DFT results

When Pt3Pd [Pm-3m] is calculated with r2SCAN meta-GGA (remark: doubtful), the enthalpy of mixing ΔH_mix with respect to pure Fm-3m palladium and Fm-3m platinum is -33.13 meV per atom.